{"formula": "adsorbate-free Ir(111)", "case": "N atom (in C2H6N; bonded to 2 C, and to 2 Ir of the surface) of the adsorbed product of the step SiMe3* → SiMe2* + Me* (earlier: SiMe3(NMe2) dissociates at its bond to NMe2), adsorption density 0.98 nm⁻²", "xc": "RPBE ΔSCF on r²SCAN+rVV10 geometries", "remark": "its lab check passed, but had no case like this; the product may have lower forms", "binding energy Eb of the nitrogen 1s level with respect to the Fermi energy after calibration to one experimental line [eV]": 398.75}
{"formula": "amorphous Si3N4 with 4.3 NH2 and 4.3 NH per nm²", "case": "reaction N-H* + MoO2Cl2 → N-MoO2Cl* + HCl at a full inhibitor layer of benzenethiol (bound by PhSH + NH2* → C6H5S* + NH3; 3.4 per nm²), 1.16 nm² cell, gas at 10 Pa", "xc": "transition-state theory on optB88-vdW//r²SCAN+rVV10", "remark": "not checked against measurements; its edge-sharing tetrahedra may be unusually reactive; one patch of a glass that a learned potential made; the slab has a lower form; with estimated vibrations", "activation energy for reaction out of the adsorbed state from the Arrhenius equation at 400 °C [eV]": 1.40, "log10 of the forward rate constant from the adsorbed state (s⁻¹) at 400 °C": 2.8, "log10 of the reverse rate constant in s⁻¹ at 400 °C": 9.4, "EA (Arrhenius) for volatile product desorption at 400 °C [eV]": 0.33, "log10 of the desorption rate constant of the gaseous product in s⁻¹ at 400 °C": 12.9, "log10 of the reactive sticking coefficient at 400 °C": -10.1}
{"formula": "gas-phase dissociation TaCl3(OEt)⁺ → TaCl3⁺ + OEt", "xc": "ωB97M-V//ωB97X-D3(BJ)", "remark": "not checked against measurements; a structure keeps a stray imaginary mode", "energy of dissociation at 0 K [eV]": 5.69}
{"formula": "amorphous In-Ga-Zn oxide (In:Ga:Zn = 3:1:2)", "case": "Ga atom (bonded to 4 O; 3.16 Å from the defect) at interstitial H (charge +1; as a hydroxyl; nearest metals Zn at 2.4 Å, In at 2.5 Å, In at 2.7 Å, Ga at 3.0 Å and In at 3.0 Å)", "xc": "LAK on r²SCAN geometries", "remark": "such values missed their lab check; a learned potential made the glass", "nuclear quadrupole coupling constant C_Q of ⁷¹Ga [MHz]": -16.1}
{"formula": "alpha-alumina", "sg": "R-3c", "case": "Ir dopant on an Al site (IrAl), total spin moment of 1 μB in the -3 charge state and 0 μB in the -4 charge state", "xc": "DD-r²SCAN", "remark": "one charge is never the lowest (negative U); an unsure charge correction", "(−4/−3) thermodynamic transition level above the valence band edge [eV]": 7.68, "(−4/−3) thermodynamic transition level below the conduction band edge [eV]": 2.47}
{"formula": "Ag_3 supported on Si(100)(2×1)-H, two H per dimer (one on each dimer atom)", "case": "unreacted adsorbed state", "xc": "DFT-PBEsol", "remark": "the same calculation in r2SCAN+rVV10 missed its lab check; the flat form isn't level", "energy of the heaped or upright form less the flat-lying form [eV]": 0.29}
{"formula": "wurtzite GaN doped with 33.3% In on the cation sites", "case": "(0001) film, in-plane biaxial strain -3%, a single quasi-random Ga32In16N48 configuration", "xc": "DFT-PBEsol", "remark": "not checked against measurements", "thickness coupling coefficient kt² [%]": 0.8}
{"formula": "conversion of Si(OH)(NH2)2(NHSiH3) and H2O2 to SiH3(NH2) and Si(OH)(NH2)2(OOH) in an aqueous medium", "case": "un-ionized molecules at 1 M in pure water, without explicit solvation", "xc": "ωB97M-V/C-PCM//B3LYP-D4", "remark": "checked against only a few measurements", "ΔG of reaction (25 °C) [kJ/mol]": -24.4}
{"formula": "BH adlayer on the Rh(211) surface", "case": "1.07 nm² surface supercell", "xc": "RPBE//rev-vdW-DF2", "E_f per adsorbate at 20.6 nm⁻² (average, referenced to BH3(g) and H2(g)) [eV]": -1.30, "E_f per adsorbate at 22.5 nm⁻² (average, referenced to BH3(g) and H2(g)) [eV]": -1.22}
{"formula": "nickel disilicide(221)", "sg": "Fm-3m", "case": "outer planes as cut: Si2/Ni/Si2/Ni at depths of 0.0/0.5/0.9/1.4 Å", "xc": "r²SCAN+rVV10//rev-vdW-DF2", "remark": "not checked against measurements", "surface energy (at mid-range chemical potentials) [J/m^2]": 1.67}
{"formula": "adsorbate-free Al(111)", "case": "Cl atom (bonded to Al of the surface) of the adsorbed product of the step MoCl5 → MoCl4* + Cl*, adsorption density 0.91 nm⁻²", "xc": "RPBE ΔSCF on r²SCAN+rVV10 geometries", "remark": "its lab check passed, but had no case like this; the product may have lower forms", "binding energy Eb of the chlorine 2p3/2 level with respect to the Fermi energy after calibration to one experimental line [eV]": 198.03}
{"formula": "lone Ni atom on unsupported monolayer 1H-MoS2 with one S vacancy on the upper face, under 6% in-plane biaxial tension", "case": "TS for passing through the sheet", "xc": "r²SCAN+rVV10", "z − z_mid, with z_mid the mid-plane of the sheet [angstrom]": -0.01, "Bader charge of Ni [e]": 0.27, "Hirshfeld spin population of Ni, N↑ − N↓ [Bohr magnetons]": 0.04, "total spin moment M_tot [Bohr magnetons]": 2, "nearest-neighbor Ni–S distance [angstrom]": 2.01, "nearest-neighbor Ni–Mo distance [angstrom]": 2.46}
{"formula": "an antiparallel bilayer of HfSe2 in AbC AcB stacking", "case": "under a vertical pressure of 1 GPa, sites lettered from the bottom, anions in capitals", "xc": "HSE06 on r²SCAN+rVV10 geometries", "remark": "not checked against measurements", "E_VBM(Γ) − E_vac (top side) [eV]": -6.029, "layer-resolved VBM weight (layer 1, numbered bottom to top) [%]": 72, "layer-resolved VBM weight (layer 2, numbered bottom to top) [%]": 28, "energy of the conduction band bottom at M with the top-side vacuum level set to zero [eV]": -4.814, "proportion of the conduction-band-edge state localised in layer 1 from the bottom [%]": 14, "proportion of the conduction-band-edge state localised in layer 2 from the bottom [%]": 86}
{"formula": "L10 TiAl(101) / 7 atomic planes of Ta-terminated rock-salt TaN(111) / L10 TiAl(101) junction", "case": "written from the bottom layer up, lattice-matched with 8:13:8 surface cells, strains up to 1.2%, close-packed rows misoriented by 14° at the lower interface and 14° at the upper, upper lead in the same crystal orientation as the lower", "xc": "PBEsol + Landauer transport", "remark": "the same calculation in r2SCAN missed its lab check on sharp joins of pure metals; an idealized interface; its magnetic state is unsure", "ASR (area-specific resistance) [fΩ m²]": 2.47, "average reflection probability R [%]": 68.3, "Landauer conductance per unit area [×10¹⁵ S/m²]": 0.2771}
{"formula": "the gas-phase reaction NbCl4(OH) → NbCl4 + OH", "xc": "PBE0-D3(BJ)", "interatomic distance from niobium to the oxygen atom of the leaving ligand in the reactant [angstrom]": 1.861, "summed Wiberg-Mayer bond order to the departing ligand": 1.09, "relaxed force constant (1/compliance constant) of the scissile bond [N/m]": 361, "QTAIM charge of the leaving ligand in the reactant [e]": -0.48, "electronic bond dissociation energy without fragment relaxation [kJ/mol]": 441}
{"formula": "O vacancy with 2 N in place of 2 O beside it near the interface of amorphous HfO2 on amorphous In2O3", "case": "2.0 angstroms inside the HfO2 (amorphous) from interface 1", "xc": "HISS", "remark": "one site in one model; a lower structure may be missing; a nearby site is lower; a lower state of another sort isn't counted; includes a wider rearrangement of the stack; an unsure charge correction; not checked against measurements", "ΔE_pass vs. gas-phase N2 and O2 molecules, negative if exothermic, EF at the mid-gap of a-In2O3 [eV]": 7.41}